DFT results

Crystal, System, Method, Remark, Forward barrier from the adsorbed state [eV], TS energy relative to isolated reactants [eV], Overall activation barrier ΔE‡ (largest uphill difference between any state and a subsequent one) [eV]
(2×1)-reconstructed Ge(100) surface with each dimer atom capped by a single Cl, "etch step (*Ge)2GeCl2 + H2O(g) → (*Ge)GeCl2(OH) + *GeH (H2O breaking the Ge-Ge back bond; once the site has reacted with 1 Cl2), simulation cell of 1.28 nm²", r²SCAN+rVV10, this method missed its lab check on barriers; a higher saddle may lie on the way; includes the strain of a crowded layer; the saddle covers only a later part of the step, 0.59, 0.13, 0.59